Calculated properties

[r2SCAN] Nb2Ta2TeSe7, atomically thin sheet: mean density of states in a window of roughly ±0.2 eV centred on E_F = 0.590 states/eV per atom
[PBE] ordered LiCl0.5I0.5 (R-3m): volume per atom = 22 Å³/atom
[PBEsol] rutile TiO2 (P42/mnm): directionally averaged hole effective mass (harmonic mean) = 2.898 m0 [experimental value: TiO2 (anatase, I41/amd): hole mass 0.8 m_e (298 K)]
[r²SCAN+D4] Al2Ga3As4P (R3m): volume per atom = 22 Å³/atom